According to LDA, the (001) orthorhombic WMo2Si6 surface in C222, #21 (film 13.2 angstroms in thickness) has a work function of 4.5 eV.